Computed values

We ran HSE06 on La2Co2PbGe3Si2 [Iba2] and found that its near-Fermi-level density of states (DOS, window half-width ≈ 0.4 eV) is 0.276 states/eV per atom.